Computed values

Calculations on the reaction [C11H19O2]* + MoO2Cl2 → Cl* + [C11H19O2]MoO2Cl* at a full inhibitor layer of 2,2,6,6-tetramethyl-3,5-heptanedione (enol) (bound by Hthd + OH* → C11H19O2* + H2O; 1.8 per nm²), less one molecule per cell, on amorphous Al2O3 with 7.2 OH per 100 Å² of surface (1.11 nm² cell) with r2SCAN+rVV10 (remark: one patch of a glass that a learned potential made; the slab has a lower form) yield a Bader charge of the reacting Al atom at the transition state of 2.59 e, a Bader charge of the reacting O atom at the transition state of -1.26 e, a Bader charge of the reacting Mo atom at the transition state of 2.47 e and a Bader charge of the reacting Cl atom at the transition state of -0.47 e.